Calculations on Na2LiNb2O6 (R-3) with r²SCAN yield a ρ_calc of 4.25 g/cm3 and an E_coh of 5.60 eV per atom. Calculations on Na4Ni3MnO8 (R-3m) with PBE+U yield a ρ_calc of 4.42 g/cm3 and a density of states at the Fermi energy of 0.46 per eV per atom.